| Crystal | Space group | Method | Remark | Formation enthalpy [eV/atom] |
|---|---|---|---|---|
| IrNiSi4 | C2/m | DFT-PBE | - | -0.5 |
| NaLaI₄ | Pmc2₁ | PET-MAD-S 1.6 (machine-learned potential) | - | -1.8 |
| Ti3P2Se3 | P-62m | DFT-r2SCAN | doubtful: it includes the strain energy of another functional's geometry | -0.8 |
| LiAu (lithium auride) | I4₁/amd | PET-OMat-S (machine-learned potential) | - | -0.5 |
| CdMg₆Se₃Te₄ | R3m | LAK | doubtful: it includes the strain energy of another functional's geometry | -1.1 |
| Ga₄Te | P4̄2₁c | DFT-PBEsol | - | 0.0 |
| Li₂La₂SnSi₂ | Cmc2₁ | DFT-PBEsol | - | -0.6 |
| TaNb | Pm-3m | MACE-MPA-0 (machine-learned potential) | - | 0.0 |
| AuAg₂Sn | P6̄m2 | DFT-r2SCAN | - | 0.1 |
| Sr₄Ni₂O₇ | Cmce | PBE+U | - | -2.3 |
| ScZnSi | P-6m2 | DFT-r2SCAN | - | -0.6 |
| CdSc₂S₄ | Aem2 | MACE-MPA-0 (machine-learned potential) | - | -1.3 |
| ordered Sn₀.₅Ge₀.₅O | Cm | r²SCAN+rVV10 | doubtful: it includes the strain energy of another functional's geometry | -1.1 |
| Gd₄Rh₇Sb₆ | Im3̄m | PBE+U | - | -0.8 |
| ScTl₂P₂As | P6̄m2 | PBE+D3(BJ) | - | 0.0 |
| Nb₂WMo₂ | R3̄m | DFT-r2SCAN | - | -0.1 |